Calculated properties

4H-SiC, vanadium replacing silicon paired with fluorine replacing carbon, 4H polytype, charge -1, spin 3/2, on the hexagonal site of Si and the quasi-cubic site of C, about Cs symmetry, nucleus: V with 1 F at 1.97 Å and 3 C at 2.04 to 2.13 Å, part of the defect and with the most spin by HSE06 (remark: transition-metal guests' couplings missed their lab check; the orbital term is left out, and may be large) → A(⁵¹V) principal value (smallest in magnitude) 27.4 MHz, middle ⁵¹V HFC tensor eigenvalue (sorted by absolute value) -60.0 MHz, largest-magnitude principal value of the ⁵¹V hyperfine tensor -98.4 MHz, core-electron contribution to the ⁵¹V Fermi contact coupling -175 MHz
monoclinic ZrO2, vanadium replacing zirconium, charge -1, spin 1, about C1 symmetry, nucleus: V with 7 O at 2.02 to 2.33 Å, part of the defect and with the most spin by HSE06 (remark: transition-metal guests' couplings missed their lab check; the orbital term is left out, and may be large) → A(⁵¹V) principal value (smallest in magnitude) -96.7 MHz, middle ⁵¹V HFC tensor eigenvalue (sorted by absolute value) -145 MHz, largest-magnitude principal value of the ⁵¹V hyperfine tensor -183 MHz, core-electron contribution to the ⁵¹V Fermi contact coupling -241 MHz